DFT results

| formula | case | method | remark | lowest-energy charge state over the entire Si₀.₅Ge₀.₅ bandgap [e] |
|---|---|---|---|---|
| regular Si-Si bond with added H and OH near the interface of SiO2 on Si0.5Ge0.5(001) strained to Si | at a depth of 1.6 Å in the Si₀.₅Ge₀.₅ from interface 1 | HISS | one site in one model; shallow levels aren't counted; a lower structure may be missing; its depth differs with its charge | 0.00 |